First-principles data

α-cristobalite SiO2(101) with 4.9 single silanols per nm², reaction O-Ta(NtBu)(NMe2)2* + H2O → O-Ta(NtBu)(NMe2)(OH)* + HNMe2 (co-reactant's ligand exchange; following O-H* + Ta(NtBu)(NMe2)3 → O-Ta(NtBu)(NMe2)2* + HNMe2; the grafted Ta is bonded to one O of the surface), 1.63 nm² cell by rev-vdW-DF2//r²SCAN+rVV10 (remark: not checked against measurements) -> binding energy of the reactant to the surface (negative if bound) -0.61 eV, reaction energy from separated reactants to separated products -0.18 eV, reaction energy ΔE at the best site sampled, with reactants and products at infinite separation -0.40 eV, energy of reaction with all products still adsorbed, relative to the isolated reactants -0.73 eV, desorption energy of the gaseous byproduct 0.55 eV
ScF₃(100) at its fivefold site, ligand transfer F* + SiBr4 → Br* + SiFBr3, which hands Br to a top Sc atom (originally bonded to 5 F), 1.62 nm² cell by transition-state theory on ωB97M-V//r²SCAN+rVV10 (remark: r2SCAN+rVV10 missed its lab check on barriers) -> log10 of the reaction rate per free site (s⁻¹) from the gas at 1 Torr and 250 °C 4.2, log10 of the reaction rate per free site (s⁻¹) from the gas at 1 Torr and 350 °C 3.6, common logarithm of the elementary-step rate constant in s⁻¹ at 150 °C, referenced to the adsorbed state 9.6, common logarithm of the elementary-step rate constant in s⁻¹ at 250 °C, referenced to the adsorbed state 10.0, common logarithm of the elementary-step rate constant in s⁻¹ at 350 °C, referenced to the adsorbed state 10.3